Simulation summary

With r2SCAN, we obtain for 33R-silicon carbide (+2.4% isotropic strain within the (10-10) plane) a lattice parameter c of 85.06 Å, a D$_{calc}$ of 3.096 g/cm^3, a mean nearest-neighbour (NN) spacing of 1.892 Å, a shortest Si nearest-neighbour distance of 1.891 Å, a longest Si–neighbour distance in the first coordination sphere of 1.934 Å and a lattice strain Δd/d$_0$ of the (10-10) planes of -0.672 %. Measurements on unstrained SiC (33R, R3m) find a = 3.08, c = 83.1 Å. Measurements on unstrained SiC (phase not stated) find a density of 3.17 g/cm³ (293 K).
Calculations on ordered Hf$_{0.5}$Zr$_{0.5}$S$_{0.25}$Se$_{1.75}$ in P3m1, #156 (-1.5% isotropic strain within the (0001) plane) with rev-vdW-DF2 yield a V/N of 24.1 A^3/atom.
With r2SCAN, we obtain for HfSb in P2$_1$3, #198 a Voigt-Reuss-Hill Poisson ratio ν$_{VRH}$ of 0.277, an isotropic aggregate V$_P$ of 4.204 km/s, a transverse wave speed c$_T$ in a polycrystalline solid of 2.334 km/s and a θ$_D$^el of 275.9 K.
Calculations on ZrIrCo4 in F-43m (+1.5% uniaxial strain along [001], other dimensions held) with PBEsol yield a strain energy of 2.791 meV/atom and a uniaxial stress σ (positive in tension) of 5.022 GPa.
Calculations on Cu$_5$Sn in Cmmm, #65 (at 16 GPa) with LDA (VWN) yield a calculated E$_{gap}$ of 0.00 eV. Experiment gives Cu5Sn (phase not stated) at ambient pressure a band gap of 0 eV (metallic, no gap).
With AM05, we obtain for PbAg$_2$SnS$_4$ in I222, #23 (lattice fixed to that of CaAg$_2$SnS$_4$) a calculated E$_g$ (direct) of 0.674 eV.
Calculations on Ga$_3$AlN$_3$P in R3m, #160 (-1.5% isotropic strain within the (0001) plane) with HSE06 yield a lattice constant a of 6.557 Å, a lattice parameter c of 8.282 Å, a D$_{calc}$ of 4.994 g/cm^3, a mean nearest-neighbour (NN) spacing of 1.979 Å, a shortest P nearest-neighbour distance of 2.188 Å and a longest P–neighbour distance in the first coordination sphere of 2.224 Å.
With PET-OMat-S (machine-learned potential), we obtain for Zr$_5$BSn$_3$ in P6$_3$/mcm, #193 a V/N of 20.6 A^3/atom.
With MACE-MPA-0 (machine-learned potential), we obtain for Mg$_5$PdIn in P4/mmm, #123 a modulus of rigidity (Hill average) of 22.28 GPa, an E$_{Hill}$ of 56.97 GPa, an elastic tensor component C$_{11}$ of 69.93 GPa, an elastic tensor component C$_{12}$ of 27.04 GPa, an elastic tensor component C$_{13}$ of 34.09 GPa and an elastic tensor component C$_{33}$ of 56.37 GPa.
With HSE06+D3, we obtain for GaSF in Amm2 (remark: doubtful: two programs disagree under rev-vdW-DF2) a V/N of 20.5 A^3/atom.
With r2SCAN, we obtain for AcAgSeO6 in P312 (on the lattice of AcAgTeO6) a reflectance at 589 nm of 21.73 %, an index of refraction at 589 nm of 1.516, an imaginary part of the refractive index at 589 nm of 1.190, an index of refraction at 193 nm of 2.036 and an imaginary part of the refractive index at 193 nm of 0.272.
Calculations on NaCaIrH$_6$ in P4/nmm, #129 (+0.8% isotropic strain within the (001) plane) with MS-B86bl yield an electron effective mass of 0.58 m_0.
Calculations on In2Al2BP5 in Cm with HSE06 yield a formation energy per atom of -0.35 eV atom⁻¹.
With PBEsol, we obtain for AlIn3S4 in Cc an electron effective mass of 0.32 m_0.
Calculations on V$_3$Al in Cmcm, #63 with PET-OMAD-S (machine-learned potential) yield a V/N of 13.5 A^3/atom.
With LDA, we obtain for Co$_3$Ga in Fm-3m, #225 a net magnetization of 0.89 μB/atom.